Computed values

Calculations on the trigonal ordered Cs0.5Rb0.5CdP(11-20) surface (space group P-3m1) (6.6 Å thick layer) with HISS yield an ionization potential of 4.16 eV.
With SOGGA, we obtain for orthorhombic Ag2PO4 (space group Fddd) an electronic density of states near the Fermi level (within about 0.4 eV) of 0.344 states/eV per atom.
Calculations on neutral antisite Ti on the In sublattice in hexagonal Ti4InSnC2 (space group P-6m2) (32-atom supercell) with r²SCAN yield an avg. 1NN radial relaxation around the defect (+ outward, − inward) of -0.007 angstrom and a max. displacement of host atoms of 0.029 angstrom.
Calculations on trigonal Pb5SnS5Te (space group P3m1) with r2SCAN+rVV10 yield a lattice parameter a of 4.130 angstrom and a cell length c of 22.88 angstrom.
Calculations on the monoclinic Ga3P2As(1 0 0) surface (space group C2/m) (11.8 Å thick layer) with r²SCAN yield an ionization potential of 4.83 eV.
Calculations on a neutral vacant La site in tetragonal La2RuPt3As4 (space group P-4m2) (30-atom supercell) with HSE03 yield an electronic density of states near the Fermi level (within about 0.4 eV) of 0.428 states/eV per atom.
With MACE-MPA-0 (machine-learned potential), we obtain for monoclinic Ga5AlN5P (space group Cm) a bulk modulus B of 118 GPa.
With PET-OMat-S (machine-learned potential), we obtain for a neutral vacant Sc site in rhombohedral Sc6IrO12 (space group R-3) (38-atom host supercell, chemical potentials taken from the elemental phases) an energy of formation of 11.56 eV.